DFT results

(100) Ir1 Mg1 Zn2 surface (I4/mmm), film thickness 7.6 Å
functional: HISS+SOC
work function: 4.17 eV